AgBiSb₂Te₄ (No. 139) by HISS (remark: doubtful: the cell and its end members may not have kept one structure) → mixing energy relative to AgSb₃Te₄ and AgBi₃Te₄ in the I4/mmm structure 0.316 meV per atom